1. Al2PSb (space group P-4m2, No. 115): PBEsol (remark: doubtful) mean electron mass 0.20 m_e